DFT results

When the point defect Y_Ca (10-fold site) in Ca5 Pt2 in #2 (1 of 20 replaced) is calculated with r²SCAN, the ΔE_sub is -0.05 eV.

When a neutral Sn vacancy in La3Rh2PtSn3 in P31m (27-atom cell, from the pure elements) is calculated with PET-MAD-S 1.6 (machine-learned potential), the formation energy E_f is 2.02 eV.

When Po1 S1 Sr2 in #123 is calculated with AM05+SOC, the theoretical energy band gap is 1.14 eV.

When the point defect Ta_Sc in B2 Ge1 Rh5 Sc2 in #127 (1 of 8 replaced) is calculated with optPBE-vdW (remark: doubtful: it includes the strain energy of another functional's geometry), the ΔE_sub is 1.92 eV.